Computed values

Q: What does r²SCAN give for KO3 (I4/mcm, #140)?
A: The magnetic moment is 0.00 μB/atom.

Q: What does r²SCAN give for Hf2Co21B6 (Fm-3m)?
A: The magnetic moment is 0.95 μB/atom.

Q: What does diffusion Monte Carlo on cohesion (with LDA's fixed nodes) give for MgSeO3 (Pnma)?
A: The cohesive energy by diffusion Monte Carlo is 4.21 eV per atom.

Task: estimate the r²SCAN result for γ′-TaCo3 (100).
Answer: surface energy 2.73 J/m2

Task: estimate the G₀W₀@r²SCAN, before the exciton result for MgIn2C2 (P-3m1, #164).
Answer: calculated band gap by G0W0, before the exciton 0.40 eV

Task: estimate the r²SCAN result for Ti5Si4 (P41212, #92).
Answer: magnetic moment 0.00 μB/atom

Q: What does r²SCAN give for Ga2Al4O9 (P-3c1, #165)?
A: The shear modulus is 140 GPa and the Young's modulus is 354 GPa.

Q: What does r²SCAN+rVV10 give for In5Te (Cm, #8)?
A: The formation energy is -0.08 eV/atom.

Q: What does r²SCAN give for Fe2Co5 (10-1) (C2/m, #12)?
A: The surface energy is 2.75 J/m2.

Q: What does r²SCAN give for BaPt2P3 (P21/c)?
A: The volume is 22.6 Å³/atom.

Task: estimate the the relaxation of a second structure type (r²SCAN+rVV10) result for rocksalt YP.
Answer: calculated change of the functional's gap to the zinc-blende form 1.88 eV and change of volume to the zinc-blende form 35.6 %

Task: estimate the the RPA on the spins' coupling (on r²SCAN+U's orbitals) result for LiCrVO4 (Imma, #74).
Answer: lead of parallel spins by the RPA -16 meV per magnetic atom

Q: What does r²SCAN give for KMn2N2 (I4/mmm, #139)?
A: The formation energy is -0.44 eV/atom.

Q: What does r²SCAN+U give for Na2Mn3O7 (P-1)?
A: The bulk modulus is 92 GPa.

Task: estimate the HSE06 result for Bi3AsTe6 (R3m).
Answer: calculated band gap 0.79 eV

Task: estimate the r²SCAN result for MgB2C2 (Cmce, #64).
Answer: density 2.44 g/cm³, energy above competing phases -117 meV/atom and cohesive energy 6.09 eV/atom

Task: estimate the r²SCAN result for O3-NaTiO2.
Answer: density 4.02 g/cm³, energy above competing phases -4 meV/atom, cohesive energy 5.56 eV/atom and states at Fermi level 0.29 per eV per atom

Task: estimate the r²SCAN result for Mg4HgS5 (I4/m, #87) (remark: the crystal is unstable).
Answer: energy to give off solid S -0.22 eV per S atom

Task: estimate the derived from the RPA on the spins' coupling (on r²SCAN+U's orbitals) result for CoIn2O4 (Fd-3m, #227) (remark: too small to rank the orders).
Answer: lead of the best antiparallel order over parallel spins by the RPA 3.7 meV per magnetic atom

Q: What does r²SCAN+U+rVV10 give for vivianite-type Ni3(PO4)2·8H2O?
A: The bulk modulus is 58 GPa.

Task: estimate the HSE06 result for AgHg2AlTe4 (I-4, #82).
Answer: calculated least direct gap 0.92 eV and calculated band gap with spin-orbit coupling 0.65 eV

Task: estimate the r²SCAN result for Hf2TaSi2 (P4/mbm, #127).
Answer: bulk modulus 176 GPa

Task: estimate the r²SCAN+rVV10 result for POBr3 (201) (Pnma, #62).
Answer: surface energy 0.14 J/m2

Task: estimate the r²SCAN result for Fe2VAl (Fm-3m, #225).
Answer: shear modulus 164 GPa and Young's modulus 401 GPa